DFT results

CaZn2Al2 (P4/mmm) by PBEsol => volume 18.7 Å³/atom
CaPdO3 (C2/m) by r2SCAN+D3(BJ)-ATM => static dielectric constant 20.5
V3C2N (Immm) by MACE-MPA-0 (machine-learned potential) => lowest optical phonon at the zone centre (negative if imaginary) 148.0 cm⁻¹
AgCuBi (C2/m) by HSE06 => formation energy 0.10 eV/atom